DFT results

At the r2SCAN+rVV10 level, the reaction O-H* + Y(EtCp)3 → O-Y(EtCp)2* + EtCpH (first ligand exchange) on hydroxylated bixbyite Y2O3(111) with 3.1 bridging OH/nm² (1.94 nm² supercell) (remark: this method missed its lab check on barriers) shows a TS energy vs. separated reactants of -0.88 eV and a reverse barrier from the adsorbed products of 0.59 eV.

According to r2SCAN on r2SCAN+rVV10 geometries, the reaction Hf-O + NH3 → Hf-NH2 + H-O of one molecule with one Hf-O bond in Hf2Si2O5N2 glass (averaged over 3 representative bonds) (remark: barely checked against measurements; a learned potential made the glass; probably about 0.2 eV too low, to judge by coupled cluster on molecules; the search is unsure in glasses with a metal; at some sites the attacked bond doesn't fully break) has a ΔE‡ (relative to the separated gas molecule and glass) of 2.06 eV.

According to r2SCAN+rVV10, the reaction Si-H + HBr → Si-Br + H2 of one molecule with one Si-H bond in hydrogenated amorphous silicon carbide (a-SiC:H, 42 at.% H, Si40C44H60 cell) (cleavage of one typical 1.48 Å bond between the attacked Si (bonded to 1 H, 3 C) and H (bonded to 1 Si)) (remark: barely checked against measurements; the glass is a bond-switching model; probably about 0.2 eV too low, to judge by coupled cluster on molecules) has a ΔE‡ (relative to the separated gas molecule and glass) of 1.72 eV and a ΔE‡ relative to the molecule's lowest minimum beside the bond of 1.18 eV.

At the r2SCAN on r2SCAN+rVV10 geometries level, the reaction In-O + H2 → In-H + H-O of one molecule with one In-O bond in In2O3 glass (for one 2.24 Å bond chosen as representative, with 6 O around the In under attack and 4 In around the leaving O, at 97°, 99° and 111° to the bond) (remark: barely checked against measurements; a learned potential made the glass; probably about 0.2 eV too low, to judge by coupled cluster on molecules; the search is unsure in glasses with a metal; reducing the cations instead may be far more favourable) shows a ΔE‡ (relative to the separated gas molecule and glass) of 1.90 eV and a ΔE‡ relative to the molecule's lowest minimum beside the bond of 0.38 eV.

At the r2SCAN on r2SCAN+rVV10 geometries level, the reaction La-O + H2O → La-OH + H-O of one molecule with one La-O bond in La2O3 glass (lowest value found among bonds of this type) (remark: barely checked against measurements; a learned potential made the glass; probably about 0.2 eV too low, to judge by coupled cluster on molecules; the search is unsure in glasses with a metal; the molecule may have easier ways to react; the attacked bond doesn't fully break) shows a ΔE‡ (relative to the separated gas molecule and glass) of -1.21 eV.

At the r2SCAN+rVV10 level, the reaction O-Co(C5H5)* + H2S → O-Co(SH)* + CpH (co-reactant's ligand exchange; following O-H* + CoCp2 → O-Co(C5H5)* + CpH; the grafted Co is bonded to one O and one OH of the surface) on α-cristobalite SiO2(101) with 4.9 single silanols per nm² (1.63 nm² cell) (remark: this method missed its lab check on barriers; a higher saddle may lie on the way; a spin crossing wasn't calculated; its electronic state is in doubt; the reference surface isn't in its lowest form) shows a TS energy vs. separated reactants of -0.43 eV.

At the HSE06-D3(BJ)//r2SCAN+rVV10 level, the etch step (*N)3Si(NH2) + HCl(g) → (*N)3SiCl + NH3(g) (HCl replacing NH2) on amorphous Si3N4 with 4.3 NH2 and 4.3 NH per nm² (at the Si that starts bonded to N at 1.73, N at 1.73, N at 1.79 and N at 1.79 Å, whose 1.73 Å bond breaks, 1.16 nm² cell) (remark: r2SCAN+rVV10 missed its lab check on barriers; a higher saddle may lie on the way; its edge-sharing tetrahedra may be unusually reactive; one patch of a glass that a learned potential made; one site of one small amorphous model; the saddle covers only a later part of the step; the surface is metastable, as it has a lower form) shows an E_TS (relative to separated reactants) of -0.16 eV.

According to PBE0-D3(BJ) on r2SCAN+rVV10 geometries, the reaction Si-C + HCl → Si-Cl + H-C of one molecule with one Si-C bond in hydrogenated amorphous silicon carbonitride (SiCN:H) with 21% H (modelled as Si46N32C26H28) (lowest found in a search over such bonds) (remark: barely checked against measurements; the glass is a bond-switching model; this glass's gap and easiest reactions may be those of defects; probably about 0.2 eV too low, to judge by coupled cluster on molecules; the molecule may have easier ways to react) has a ΔE‡ (relative to the separated gas molecule and glass) of 0.49 eV.

At the rev-vdW-DF2 on r2SCAN+rVV10 geometries level, the reaction Si-Si + HCl → Si-Cl + H-Si of one molecule with one Si-Si bond in H12Si108 model of a-Si:H with 10% H (one Si–Si bond (2.29 Å) chosen for a low-lying TS, with 4 Si around the attacked atom and 4 Si around the leaving atom, whose other bonds lie at 62°, 111° and 138° to it) (remark: barely checked against measurements; a learned potential made the glass; some cells of the glass have a lower form; probably about 0.2 eV too low, to judge by coupled cluster on molecules; the attacked bond doesn't fully break) shows a ΔE‡ (relative to the separated gas molecule and glass) of -0.09 eV.

At the r2SCAN+rVV10 level, the reaction Ge-Se + HCl → Ge-Cl + H-Se of one molecule with one Ge-Se bond in GeSe glass (for one representative 2.4 Å Ge–Se bond, attacked Ge coordinated by 4 Se, leaving Se by 2 Ge, Ge–Se–Ge angle 98°) (remark: barely checked against measurements; a learned potential made the glass; probably about 0.2 eV too low, to judge by coupled cluster on molecules; the highest of 2 saddles; a higher saddle may lie on the way) shows a ΔE‡ (relative to the separated gas molecule and glass) of 0.90 eV and a ΔE‡ relative to the molecule's lowest minimum beside the bond of 0.78 eV.

At the RPBE//r2SCAN+rVV10 level, the reaction O-H* + SiH(NMe2)3 → O-SiH(NMe2)2* + HNMe2 (first ligand exchange) on hydroxylated m-ZrO2(-111) (4.5 bridging OH nm⁻²) (1.33 nm² supercell) (remark: r2SCAN+rVV10 missed its lab check on barriers) shows a TS energy vs. separated reactants of 1.57 eV and a reverse reaction barrier, largest minimum-to-saddle-point rise of 0.81 eV.

According to r2SCAN+rVV10, the reaction Zn-O + H2 → Zn-H + H-O of one molecule with one Zn-O bond in ZnSnO3 glass (for one 2.07 Å Zn–O bond chosen for a low-energy transition state, attacked Zn bonded to 4 O, leaving O bonded to 3 Zn and 1 Sn at 97°, 111° and 125° to that bond) (remark: barely checked against measurements; a learned potential made the glass; probably about 0.2 eV too low, to judge by coupled cluster on molecules; the search is unsure in glasses with a metal; reducing the cations instead may be far more favourable; includes a lasting rearrangement of the glass) has a ΔE‡ (relative to the separated gas molecule and glass) of 0.76 eV.

According to r2SCAN on r2SCAN+rVV10 geometries, the reaction Mg-O + NH3 → Mg-NH2 + H-O of one molecule with one Mg-O bond in CaMgSi2O6 glass (a single representative Mg–O bond, 1.96 Å, whose attacked Mg has 4 O nearest neighbours and whose leaving O has 1 Si, 1 Mg and 1 Ca at angles of 104° and 127° to it) (remark: barely checked against measurements; a learned potential made the glass; other bonds change too; probably about 0.2 eV too low, to judge by coupled cluster on molecules; the search is unsure in glasses with a metal; the attacked bond doesn't fully break) has a ΔE‡ (relative to the separated gas molecule and glass) of 1.98 eV.

At the HSE06-D3(BJ)//r2SCAN+rVV10 level, the etch step (*Si)2(*SiI)SiI + Br(g) → (*Si)2SiIBr + *SiI• (Br• breaking the Si-Si dimer bond) on Si(100)(2×1)-I, one I atop each dimer atom (1.18 nm² supercell) (remark: this method missed its lab check on barriers; includes the strain of a crowded layer; semilocal DFT tends to lower or remove radicals' barriers; without the halogen atom's spin-orbit coupling) shows an E_TS relative to the separated reactants of 0.22 eV.

According to r2SCAN+rVV10, the reaction Zr-O + NH3 → Zr-NH2 + H-O of one molecule with one Zr-O bond in ZrSiO4 glass (for one 2.19 Å bond chosen as representative, with 7 O around the Zr under attack and 1 Si plus 2 Zr around the leaving O, at 102° and 105° to the bond) (remark: barely checked against measurements; a learned potential made the glass; other bonds change too; probably about 0.2 eV too low, to judge by coupled cluster on molecules; the search is unsure in glasses with a metal; leaves out any barrier to the bond's final parting; includes a lasting rearrangement of the glass) has a ΔE‡ (relative to the separated gas molecule and glass) of 1.82 eV.

According to rev-vdW-DF2 on r2SCAN+rVV10 geometries, the reaction Si-N + CH3OH → Si-OCH3 + H-N of one molecule with one Si-N bond in amorphous Si2N2O (mean over 3 typical bonds) (remark: barely checked against measurements; a learned potential made the glass; probably about 0.2 eV too low, to judge by coupled cluster on molecules; at some sites the attacked bond doesn't fully break) has a ΔE‡ (relative to the separated gas molecule and glass) of 3.15 eV.